Computed values

According to DFT (r2SCAN), Mo₂AlGe₃ (#1) has a shear elastic modulus of 130 GPa and a Young's modulus of 313 GPa.
According to DFT (r2SCAN), Fe2P-type dimanganese phosphide has a shear elastic modulus of 87 GPa and a Young's modulus of 208 GPa.
At the DFT (r2SCAN) level, Fe₉Co₄ (#87) shows a shear elastic modulus of 98 GPa and a Young's modulus of 252 GPa.
At the r²SCAN+U level, CrVO₃ (#73) shows a shear elastic modulus of 96 GPa and a Young's modulus of 251 GPa.